Crystal; Space group; Method; Result
YLuH2O2S2; Pm; SevenNet-l3i5 (machine-learned potential); "shear modulus (Hill average) 28.20 GPa; Young's modulus (Hill average) 73.95 GPa; highest zone-centre vibration of the computed cell 3614 cm⁻¹; energy of mixing from YHOS and LuHOS in the P21/m structure 1.431 meV/atom; Poisson's ratio (Hill average) 0.311; longitudinal speed of sound in a polycrystal 4.572 km/s"
Zr6GaBi2; P-62m; PET-OMat-S (machine-learned potential); "shear modulus (Hill average) 48.21 GPa; Young's modulus (Hill average) 124.5 GPa; elastic constant C11 172.2 GPa; elastic constant C12 76.25 GPa; elastic constant C13 70.18 GPa; elastic constant C33 129.6 GPa"
V3Si5Ge; C2; PET-OMat-S (machine-learned potential); "shear modulus (Hill average) 127.7 GPa; Young's modulus (Hill average) 305.6 GPa; highest zone-centre vibration of the computed cell 421.6 cm⁻¹; energy of mixing from VSi2 and VGe2 in the P6422 structure 17.52 meV/atom; Poisson's ratio (Hill average) 0.196; longitudinal speed of sound in a polycrystal 8.105 km/s"
B5PAs2Sb2; Imm2; PET-OMat-S (machine-learned potential); "shear modulus (Hill average) 98.86 GPa; Young's modulus (Hill average) 231.3 GPa; Poisson's ratio (Hill average) 0.170; Vickers hardness (empirical estimate) 14.93 GPa; longitudinal speed of sound in a polycrystal 6.893 km/s; transverse speed of sound in a polycrystal 4.348 km/s"
NaLi2Sc6Nb3N12; Fmm2; MACE-MPA-0 (machine-learned potential); "shear modulus (Hill average) 111.6 GPa; Young's modulus (Hill average) 273.4 GPa; highest zone-centre vibration of the computed cell 743.8 cm⁻¹; energy of mixing from LiSc2NbN4 and NaSc2NbN4 in the Fmm2 structure -2.147 meV/atom; Poisson's ratio (Hill average) 0.225; longitudinal speed of sound in a polycrystal 8.246 km/s"
TaNbVN3; P3m1; PET-OMAD-S (machine-learned potential); "shear modulus (Hill average) 208.7 GPa; Young's modulus (Hill average) 511.4 GPa; elastic constant C11 562.0 GPa; elastic constant C12 168.0 GPa; elastic constant C13 153.4 GPa; elastic constant C33 733.8 GPa"
RbKMg2Bi2; P4mm; DFT-PBEsol; "shear modulus (Hill average) 12.72 GPa; Young's modulus (Hill average) 31.61 GPa; elastic constant C11 48.29 GPa; elastic constant C12 7.33 GPa; elastic constant C13 11.87 GPa; elastic constant C33 28.60 GPa"
CoNi3; R-3m; MACE-MPA-0 (machine-learned potential); "shear modulus (Hill average) 108.1 GPa; Young's modulus (Hill average) 278.9 GPa; elastic constant C11 316.7 GPa; elastic constant C12 174.0 GPa; elastic constant C44 142.7 GPa; Poisson's ratio (Hill average) 0.290"